{"compound": "Mg₂PbSeTe₃Zn", "space_group": "Amm2", "method": "r²SCAN", "volume per atom [Å^3/atom]": 27.1}
{"compound": "AsBe₂P₃Si₂", "space_group": "C2", "method": "DFT-LDA", "volume per atom [Å^3/atom]": 16.8}
{"compound": "Al₂AsIn₃Sb₄", "space_group": "R3m", "method": "BEEF-vdW", "volume per atom [Å^3/atom]": 33.1}
{"compound": "HfAl7", "space_group": "Fm-3m", "method": "HSE", "volume per atom [Å^3/atom]": 16.9}